With transition-state theory on HSE06-D3(BJ)//r2SCAN+rVV10, we obtain for the reaction SiCl4(g) → SiCl3* + Cl* (dissociative adsorption; the two halves go to the two atoms of one dimer) at whichever two nearby dimer atoms give the lowest path (bare Si and bare Si) on clean silicon (001) surface with a 2×1 reconstruction (2.36 nm² cell) (remark: r2SCAN+rVV10 missed its lab check on barriers) a log10 of the rate of crossing the barrier in s⁻¹ (from the gas at 1 Torr, per free site, 400 °C) of 3.3, a log10 of the rate of crossing the barrier in s⁻¹ (from the gas at 1 Torr, per free site, 600 °C) of 3.0, a log10 of the rate of crossing the barrier in s⁻¹ (from the gas at 1 Torr, per free site, 800 °C) of 2.8, a log10 of the rate of crossing the barrier in s⁻¹ (from the gas at 1 Torr, per free site, 1000 °C) of 2.7, a log10 of the rate constant of crossing the barrier in s⁻¹ (from the adsorbed state, 400 °C) of 9.8 and a log10 of the rate constant of crossing the barrier in s⁻¹ (from the adsorbed state, 600 °C) of 10.3.
With transition-state theory on r2SCAN+rVV10, we obtain for the reaction O-Hf(C5H5)(NMe2)2* + HCOOH → O-Hf(C5H5)(NMe2)(O2CH)* + HNMe2 (co-reactant's ligand exchange; following O-H* + HfCp(NMe2)3 → O-Hf(C5H5)(NMe2)2* + HNMe2; the grafted Hf is bonded to one O of the surface) on α-cristobalite SiO2(101) with 4.9 single Si-OH groups per nm² (1.63 nm² cell) (remark: this method missed its lab check on barriers) a log10 of the rate of crossing the barrier in s⁻¹ (from the gas at 1 Torr, per free site, 200 °C) of 4.9, a log10 of the rate of crossing the barrier in s⁻¹ (from the gas at 1 Torr, per free site, 300 °C) of 4.2 and a log10 of the rate of crossing the barrier in s⁻¹ (from the gas at 1 Torr, per free site, 400 °C) of 3.8.